DFT results

CoMoN2 (P63/mmc), on the lattice of CdMoN2 by AM05 => electronic density of states near the Fermi level (within about 0.2 eV) 0.799 states/eV per atom, spin polarization around the Fermi energy -86.73 %, maximum spin magnetic moment on a single atom 2.374 Bohr magnetons
CaRhMnSi₂ (I4̄m2) by HSE06 (remark: doubtful) => formation energy -0.68 eV/atom
lithium aluminum diselenide (P4̄m2) by HSE06 => m_e* 0.23 m_0
Nb₃CoAl₃Ga₂ (P6̄2m), using the Nb₃CoAl₃Si₂ cell parameters by r²SCAN => electronic density of states near the Fermi level (within about 0.2 eV) 0.527 states/eV per atom, spin polarization around the Fermi energy -18.85 %, maximum spin magnetic moment on a single atom 0.876 Bohr magnetons
Zr₂TaNb₅S₁₂ (P1) by LC-ωPBE => average volume per atom 21.1 Å3/atom
Pd₅Zn₂Cu (I4/mmm), using the Pd₅Au₂Cu cell parameters by vdW-DF-cx (remark: doubtful) => electronic density of states near the Fermi level (within about 0.2 eV) 0.735 states/eV per atom
SrRuCdH₆ (R3m) by PET-OMat-S+D3(BJ) (machine-learned potential) => average volume per atom 10.6 Å3/atom
BaSr₂Mg₂As₄ (C2/m) by r²SCANh => average volume per atom 27.7 Å3/atom
Ta₅Zr (Cmmm) by HSE06 => computed energy band gap 0.00 eV
NbV₂S₃ (R32) by PBEsol => formation energy -1.04 eV/atom
Ta₂Nb₂CN (P3m1), +2% (112̄0) biaxial strain, out-of-plane dimension fixed by PET-OMat-S (machine-learned potential) => strain-induced change in total energy 18.01 meV per atom, avg. in-plane stress (+ = tension) 9.870 GPa
sodium cadmium orthophosphate (I4̄) by PBEsol => m_e* 0.53 m_0